First-principles data

F5 Fr2 Nb1 O1 in I4mm, -1.5% uniaxial strain along [100] by DFT-r2SCAN → strain energy Es 0.214 meV per atom, axial stress under uniaxial loading (tensile positive) -0.203 GPa